Computed values

## PbCdSn2Se4 (space group P2/m), +0.75% uniaxial strain along [100]
HISS results
average volume per atom: 27 Å^3/atom

## BaZn3In (space group I4mm)
PBEsol results
average volume per atom: 23 Å^3/atom

## Be5Pt (space group F-43m)
r2SCAN results
average volume per atom: 9 Å^3/atom

## Mo2Si (space group P4/nmm)
r2SCAN results
average volume per atom: 15 Å^3/atom

## MnFePt2Ni8 (space group C2/m)
PET-OMat-S (machine-learned potential) results
average volume per atom: 12 Å^3/atom

## WMoTeSe3 (space group Pm)
rVV10 results
average volume per atom: 23 Å^3/atom

## NbNi5 (space group F-43m), external pressure of 4 GPa
PET-OMat-S (machine-learned potential) results
average volume per atom: 12 Å^3/atom

## ScZr4Mg (space group Cmmm)
HSE06 results
average volume per atom: 24 Å^3/atom